Calculated properties

PBEsol run on Au2Sr4N (I4/mmm, #139), neutral V(Sr) defect (10-fold site), 35-atom simulation cell finished: density of states within about 0.4 eV of the Fermi level = 0.504 states/eV per atom